First-principles data

Formula	Case	Functional	Remark	Result
a 4-layer stack of GaSe in AbbA CaaC BccB CbbC stacking	sites lettered from the bottom, anions in capitals	HSE06 on r2SCAN+rVV10 geometries	not checked against measurements	vacuum-aligned VBM (top-side vacuum, at fractional distance 0.08 from Γ to M) -5.717 eV; fraction of the VBM state localized on layer 1 from the bottom 15 %; fraction of the VBM state localized on layer 2 from the bottom 38 %; fraction of the VBM state localized on layer 3 from the bottom 34 %; fraction of the VBM state localized on layer 4 from the bottom 12 %; E_CBM(Γ) − E_vac (top side) -3.591 eV
3-layer stack of α-In2Se3-type In2S3 (fourfold side down) in AbBcA BaAcB AbBcA stacking	stacking order: bottom → top, anions: uppercase	rev-vdW-DF2	not checked against measurements; rough, as the gap is nearly or fully closed	VB edge position relative to E_vac on the upper side -7.195 eV; conduction band edge with respect to the vacuum level above the slab -7.243 eV
bilayer of WSiGeN4 (N-Ge-N-W-N-Si-N from the bottom) on MoSi2N4 in AbBcBbA CaAbAaC stacking	stacking listed bottom to top, anions in uppercase, layers strained to a common in-plane lattice constant	HSE06 on r2SCAN+rVV10 geometries	not checked against measurements	valence band edge E_v at the zone centre relative to the vacuum above the top surface -5.279 eV; fraction of the VBM state localized on layer 1 from the bottom 86 %; fraction of the VBM state localized on layer 2 from the bottom 14 %; conduction band edge at K with respect to the vacuum level above the slab -3.146 eV; layer 1 contribution to the CBM (layers counted from the bottom) 100 %; layer 2 contribution to the CBM (layers counted from the bottom) 0.00 %